CoMnTe (F-43m, no. 216), -3% uniaxial strain along [111]
functional: r2SCAN
net magnetic moment: 1.33 μB/atom

CmPd2 (Fd-3m, no. 227)
functional: PBEsol+SOC
remark: not the ground state
net magnetic moment: 2.22 μB/atom